[r²SCAN] Sc4La4PSe10Br (No. 1): net magnetic moment μ = 0.00 μB per atom
[r²SCAN] Co12PdCu2 (C2/m) (remark: the magnetic order is undecided): net magnetic moment μ = 1.48 μB per atom
[r²SCAN+rVV10] CoAlO4H2 (No. 6): net magnetic moment μ = 0.00 μB per atom
[r²SCAN] Al5ZnPd5 (No. 156): net magnetic moment μ = 0.00 μB per atom
[r²SCAN] Ga5O7 (No. 7): net magnetic moment μ = 0.00 μB per atom
[r²SCAN] SrSnTe2 (Pm): net magnetic moment μ = 0.00 μB per atom
[r²SCAN+rVV10] Ta3InSi6N12 (No. 189) (remark: the magnetic order is undecided): net magnetic moment μ = 0.02 μB per atom
[r²SCAN] ordered Mg1.5Cd0.5ZnAs2 (No. 105): net magnetic moment μ = 0.00 μB per atom
[r²SCAN] AlBeZnPN4 (No. 33): net magnetic moment μ = 0.00 μB per atom
[r²SCAN] Ag3Po2 (No. 51): net magnetic moment μ = 0.00 μB per atom
[r²SCAN] Hf8CN4 (No. 166): net magnetic moment μ = 0.00 μB per atom
[HSE06] Zr2Ac2O7 (No. 227): net magnetic moment μ = 0.00 μB per atom
[r²SCAN] Al2CuCsSe4 (No. 46): net magnetic moment μ = 0.00 μB per atom
[r²SCAN] ordered NaBa1.5Ca2.5B3N6 (No. 2): net magnetic moment μ = 0.00 μB per atom
[r²SCAN+rVV10] Be3TeSe2 (No. 119): net magnetic moment μ = 0.00 μB per atom
[r²SCAN+rVV10] BeWH4CO4 (No. 186): net magnetic moment μ = 0.00 μB per atom
[r²SCAN] Ir3PtPb4O14 (No. 53): net magnetic moment μ = 0.00 μB per atom
[r²SCAN] Sn3ZrO8 (No. 47): net magnetic moment μ = 0.00 μB per atom
[r²SCAN] Mg2PbO4 (No. 91): net magnetic moment μ = 0.00 μB per atom
[r²SCAN] Ni16Dy6Si7 (No. 25) (remark: 4f moments left out): net magnetic moment μ = 0.00 μB per atom
[r²SCAN] AlLiSi2As4 (No. 7): net magnetic moment μ = 0.00 μB per atom
[r²SCAN] Cd4La2K3As3Se4 (No. 164): net magnetic moment μ = 0.00 μB per atom
[r²SCAN+rVV10] lead diselenite (No. 14): net magnetic moment μ = 0.00 μB per atom
[HSE06] GaLaSi5N8 (No. 8): net magnetic moment μ = 0.00 μB per atom
[r²SCAN+rVV10] Mg19Sb13 (No. 10): net magnetic moment μ = 0.00 μB per atom
[r²SCAN] VHgAgO4 (No. 43): net magnetic moment μ = 0.00 μB per atom
[r²SCAN] Sc4InN5 (R-3m): net magnetic moment μ = 0.00 μB per atom
[r²SCAN+D4] bismuth oxide (No. 2): net magnetic moment μ = 0.00 μB per atom
[r²SCAN] Cu4Si (P213): net magnetic moment μ = 0.00 μB per atom
[r²SCAN] Ga10Co14Fe6Cs (No. 115) (remark: the magnetic order is undecided): net magnetic moment μ = 1.11 μB per atom
[r²SCAN+rVV10] pyrochlore yttrium pyrogermanate: net magnetic moment μ = 0.00 μB per atom
[r²SCAN+rVV10] Zr2Ge2SbTe (No. 129): net magnetic moment μ = 0.00 μB per atom